Calculated properties

According to r2SCAN, a (100) slab of Pd8Au2Te (C2/m) (film thickness 13.7 Å) has a work function Φ of 5.1 eV.
At the GW (G0W0 from r2SCAN) level, Ba4As2ClI (P2/m) shows a computed width of the largest electronic gap close to E_F of 1.937 eV and a computed occupied-unoccupied gap of 1.937 eV.
According to LDA+SOC, hcp Sn (P63/mmc) has a mean density of states in a window of roughly ±0.2 eV centred on E_F of 0.520 states/eV per atom and an average Fermi velocity of 11.96 10⁵ m/s.
According to DD-RSH-CAM, CsICl6 (R-3m) has a computed width of the largest electronic gap close to E_F of 3.877 eV and a computed occupied-unoccupied gap of 3.877 eV.